{"compound": "Zn3STe2", "space_group": "P1", "method": "GGA-PBEsol", "remark": "doubtful: the result may have an error that comes from the set-up or the analysis", "avg. 1NN shell distance (Zn site) [Å]": 2.532}
{"compound": "Ag4Zn2Sn2SOTe6", "space_group": "Cm", "method": "r²SCAN", "avg. 1NN shell distance (Zn site) [Å]": 2.524}
{"compound": "monoclinic PbZnSSe", "space_group": "Cm", "method": "GGA-PBEsol", "avg. 1NN shell distance (Zn site) [Å]": 2.529}
{"compound": "monoclinic ordered Zn0.4Cd0.6Se0.2Te0.8", "space_group": "Cm", "method": "r²SCAN", "avg. 1NN shell distance (Zn site) [Å]": 2.811}